Simulation summary

With LDA, we obtain for the titanium indium lead nitride Ti6InPbN (P4mm) a formation energy of -0.6 eV per atom.
Calculations on the yttrium copper tin antimonide Y2CuSnSb4 (I-42m) with r2SCAN yield a formation energy of -0.5 eV per atom.
Calculations on the rubidium tin arsenide RbSnAs (P6_3mc) with optB86b-vdW yield a formation energy of -0.4 eV per atom.
Calculations on the potassium lithium vanadium sulfide KLi2VS4 (I-42m) with r2SCAN+rVV10 yield a formation energy of -1.3 eV per atom.
Calculations on V3Cr2C2H4 (I4/mmm) with PBE yield a formation energy of -0.2 eV per atom.
With r2SCAN, we obtain for the sodium iron selenide NaFeSe2 (Pna2_1) a formation energy of -0.8 eV per atom.
With r2SCAN, we obtain for the potassium cobalt oxide K2CoO2 (Pnma) a formation energy of -1.3 eV per atom.
Calculations on TiOF2 (I41) with r2SCAN yield a formation energy of -3.4 eV per atom.
Calculations on U5ON3 (P3m1) with r2SCAN yield a formation energy of -1.6 eV per atom.
Calculations on Na4Mn3Si2O9 (Cm) with r2SCAN+U yield a formation energy of -2.4 eV per atom.
With r2SCAN, we obtain for the scandium iron hydride Sc2FeH2 (I4/mmm) a formation energy of -0.3 eV per atom.
As measured, CuAl2 (I4/mcm) has a formation enthalpy of -9.75 kcal/mol (298 K). Calculations on fluorite-type CuAl2 (Fm-3m) with PBE yield a formation energy of -0.2 eV per atom.
Calculations on intermetallic MoMn2Ga2 (I4/mmm) with r2SCAN yield a formation energy of 0.0 eV per atom.
With PBE0, we obtain for Ca6Zr5TiF36 (P-3m1) a formation energy of -4.0 eV per atom.
With r2SCAN, we obtain for intermetallic HfOsAl (Pnma) a formation energy of -0.6 eV per atom.
Calculations on the copper tantalum niobium telluride Cu6TaNbTe8 (P-4m2) with HSEsol yield a formation energy of -0.4 eV per atom.
Calculations on the rubidium sodium manganese chloride Rb2NaMnCl6 (P2_1/c) with r2SCAN+U yield a formation energy of -1.9 eV per atom.
Calculations on the scandium copper silicide ScCuSi (P-62m) with PBE yield a formation energy of -0.7 eV per atom.
Measurements on BeCO3 (phase not stated) find a formation enthalpy of -2.1248 eV/atom (298.15 K). With PBE0, we obtain for BeCO3 (Ama2) a formation energy of -2.0 eV per atom.
With r2SCAN, we obtain for the scandium magnesium manganese phosphide Sc2MgMn3P3 (Amm2) a formation energy of -0.9 eV per atom.
In the lab, Cr2O3(H2O) (phase not stated) shows a formation enthalpy of -358 kcal/mol (298 K). With r2SCAN+U, we obtain for CrO2H (R-3m) a formation energy of -1.9 eV per atom.
With r2SCAN+U, we obtain for Pb2Fe2O5 (P4mm) a formation energy of -1.4 eV per atom.
Calculations on Rb2PdH6 (Fm-3m) with r2SCAN+rVV10 yield a formation energy of -0.3 eV per atom.
With HSEsol, we obtain for the lithium copper antimonide Li2CuSb (F-43m) a formation energy of -0.5 eV per atom.
Calculations on AgGaSiSe4 (I-4) with r2SCAN+rVV10 yield a formation energy of -0.5 eV per atom.
With PBE, we obtain for the lanthanum iridium silicide LaIrSi (I4_1md) a formation energy of -0.9 eV per atom.
With r2SCAN, we obtain for Sr2Cu(OH)6 (P2_1/c) a formation energy of -1.6 eV per atom.
Calculations on the lanthanum platinum arsenide LaPtAs (P-6m2) with r2SCAN yield a formation energy of -1.5 eV per atom.
Calculations on Zn2GeON2 (Cmc2_1) with r2SCAN yield a formation energy of -0.8 eV per atom.
With r2SCAN, we obtain for the lithium cadmium germanide Li2CdGe (Pmmn) a formation energy of -0.3 eV per atom.
With r2SCAN+D4, we obtain for the bismuth oxide Bi6O13 (Imm2) a formation energy of -0.9 eV per atom.
When Sb6O13 (Fd-3m) is measured, the formation enthalpy is -2805.8 kJ/mol (298 K). With r2SCANh, we obtain for Sb6O13 (Imm2) a formation energy of -1.4 eV per atom.